[LAK on r²SCAN geometries] non-crystalline InGaZnO₄, O atom (bonded to 1 In and 2 Zn; 3.00 Å from the defect) at interstitial H (charge +1; as a hydroxyl; nearest metals Zn at 2.5 Å, Ga at 2.5 Å, In at 2.6 Å, In at 3.4 Å and In at 3.4 Å) (remark: such values missed their lab check; a learned potential made the glass): C_Q(¹⁷O) = 4.23 MHz